transition-state theory with Eckart tunneling on PBE0-D3(BJ)//ωB97X-D3(BJ) predicts that the gas-phase formation of Rh(SiH3)(CO)2 and HCl from RhCl(CO)2 and SiH4 by silylation (remark: not checked against measurements) has a common logarithm of the high-pressure limiting rate coefficient in cm³ molecule⁻¹ s⁻¹ at 100 °C of -13.3, a common logarithm of the high-pressure limiting rate coefficient in cm³ molecule⁻¹ s⁻¹ at 200 °C of -13.2, a common logarithm of the high-pressure limiting rate coefficient in cm³ molecule⁻¹ s⁻¹ at 300 °C of -13.1 and a common logarithm of the high-pressure limiting rate coefficient in cm³ molecule⁻¹ s⁻¹ at 400 °C of -13.0.
r²SCAN+rVV10 gives the Mo monomer on W(110) with a quarter of the first-layer atoms replaced by Cu (remark: the added element's arrangement is assumed) a ΔE for adatom–surface atom exchange of -1.478 eV.
r²SCAN+rVV10 gives Ti_5 cluster on monolayer WSe2 (remark: this method missed its lab check; reactions weren't searched for, so a lower one may exist) an energy of the surface-bond-breaking configuration relative to the lowest-energy intact configuration of -2.66 eV.
ωB97M-V/SMD//B3LYP-D4 with no outer waters predicts that the aqueous [Hg(NH3)(OH)(H2O)2]⁺ ion (distorted seesaw, singlet) has a net atomic charge of mercury from intrinsic atomic orbitals of 1.35 e, an intrinsic atomic orbital charge on the ammonia ligand of 0.28 e, an IAO charge per coordinated H2O (avg.) of 0.01 e, an IAO charge on the hydroxide ligand of -0.65 e and a maximum hydrogen IAO charge of 0.420 e.
r2SCAN predicts that an O atom (bonded to 1 In, 1 Ga and 2 Zn; to 1 In, 1 Ga and 1 Zn without the defect; 3.62 Å from the defect) at interstitial H (charge +1; as a hydroxyl; nearest metals Ga at 2.4 Å, Zn at 2.6 Å, Ga at 2.6 Å, Ga at 3.1 Å and Zn at 3.1 Å) in a-InGaZnO4 (remark: not checked against measurements; a learned potential made the glass; without the cell's charged background, about 0.2 eV higher per unit of positive charge; with the core hole its sign may differ) has an initial-state ΔBE(O 1s) vs. the O mean in the defect-free film of 0.61 eV and an O 1s binding energy shift in the initial-state approximation, relative to the same atom without the defect of 0.34 eV.
ωB97M-V//ωB97X-D3(BJ) predicts that the gas-phase dissociative electron attachment e⁻ + ZrCl3(NMe2) → ZrCl2(NMe2)⁻ + Cl (remark: not checked against measurements) has a thermochemical reaction threshold ΔE(0 K) of 4.17 eV.
r²SCAN+rVV10//rev-vdW-DF2 gives the reaction Al(CH3)2* → Al(CH3)* + CH3* on Al/Ir-terminated IrAl(110) (remark: this method puts whole depositions too far uphill) a ΔEr (each adsorbed species calculated separately) of -0.37 eV.
r²SCAN+rVV10 + harmonic transition-state theory on rescaled r²SCAN geometries and vibrations predicts that migration of the oxygen interstitial in cubic palladium (Pd) (space group Fm-3m) (remark: the same calculation in r2SCAN missed its lab check on diffusivities; run without spin, though r2SCAN would give the crystal moments) has a log₁₀ D (D in m²/s) at 100 °C of -16.7, a log₁₀ D (D in m²/s) at 400 °C of -12.1, a log₁₀ D (D in m²/s) at 800 °C of -9.9, a diffusion activation energy Q (from the slope of the Arrhenius plot at 400 °C) of 0.77 eV and a log₁₀[D₀/(m² s⁻¹)] at 400 °C of -6.3.